Computed values

Task: estimate the r2SCAN+U result for FrFeMo2O8 in No. 147.
Answer: calculated min. direct gap 2.99 eV and calculated electronic band gap Eg with SOC included 2.95 eV

Task: estimate the r2SCAN meta-GGA result for PuPd2PH in No. 63.
Answer: DOS at EF with SOC 0.56 per eV per atom

Task: estimate the r2SCAN meta-GGA result for La2Mg4IrPd in No. 38.
Answer: PDOS(EF) of lanthanum 5d orbitals per eV per atom of La 1.00, PDOS(EF) of lanthanum 4f orbitals per eV per atom of La 0.13, PDOS(EF) of iridium 5d orbitals per eV per atom of Ir 0.37 and PDOS(EF) of palladium 4d orbitals per eV per atom of Pd 0.10

Task: estimate the r2SCAN meta-GGA result for La2HfPt4Si3 in No. 115.
Answer: ⟨q_Bader⟩(La) 1.60 e, ⟨q_Bader⟩(Hf) 1.59 e, ⟨q_Bader⟩(Pt) -1.57 e and ⟨q_Bader⟩(Si) 0.49 e

Q: What does r2SCAN+rVV10 give for C12H10CdN2O8 in P2/c?
A: The mh* (∥ b) is 3.7 m₀ and the hole mass parallel to the c-axis is 4.8 m₀.

Q: What does HSE06 hybrid DFT give for Tl2LaCeSe4 in No. 10?
A: The calculated bandgap is 2.02 eV.

Q: What does r2SCAN meta-GGA give for Pt5AlSi in No. 123?
A: The PDOS(EF) of platinum 5d orbitals per eV per atom of Pt is 0.45, the PDOS(EF) of aluminum 3p orbitals per eV per atom of Al is 0.11 and the PDOS(EF) of silicon 3p orbitals per eV per atom of Si is 0.22.

Task: estimate the r2SCAN meta-GGA result for CsNaLiH3 in No. 63.
Answer: electron effective mass me* along the b direction 0.45 m₀, me* along c 0.51 m₀ and a-axis electron effective mass 0.55 m₀